First-principles data

With r²SCAN, we obtain for Sr2PdO3(110) in Immm (outermost layer a half layer of O, subsurface Sr2PdO2, from the bulk band edges) an ionization potential (IP) of 4.12 eV.

Calculations on the (101) surface of CuAlTeO6 in P42nm (ending in O over Cu, O, O and Te, from the bulk band edges) with HSE06 yield an ionization potential (IP) of 8.35 eV.

With HSE06, we obtain for the (11-20) surface of Cu3NbSeS3 in R3m (ending in half a plane of Cu2S2 over CuNbSeS, from the bulk band edges) an ionization potential (IP) of 5.46 eV.

Calculations on In4Se3(100) in Pnnm (outermost layer In, subsurface In and InSe, from the bulk band edges) with r2SCAN+rVV10 yield an ionization potential (IP) of 4.34 eV.

Calculations on CaZn7O8(10-10) in P3m1 (outermost layer CaZnO2, subsurface Zn2O2, from the bulk band edges) with r²SCAN yield an ionization potential (IP) of 4.20 eV.

Calculations on the (101) surface of MgNiSnO4 in Imma (ending in half a plane of Ni over Mg, from the bulk band edges) with r2SCAN+U yield an ionization potential (IP) of 4.36 eV.

Calculations on the (112) surface of Ag2HgGeS4 in I-42m (ending in S over Ag2HgGe, from the bulk band edges) with r²SCAN yield an ionization potential (IP) of 6.76 eV.

Calculations on the (001) surface of Sr2GdRuO6 in P21/c (ending in 2 O over GdRu, from the bulk band edges) with r²SCAN yield an ionization potential (IP) of 4.76 eV.